At the HSE06 level, a Ru(Zr) center in m-zirconium dioxide (charge 0, spin 1, about C1 symmetry, nucleus: Zr with 7 O at 2.05 to 2.26 Å, 3.17 Å from the atom with the most spin) (remark: hardly checked against measurements for such a metal; the isotropic part is numerically unsure by about 3 MHz; the isotropic part lacks core polarization) shows a ⁹¹Zr isotropic hyperfine coupling constant of -10.6 MHz.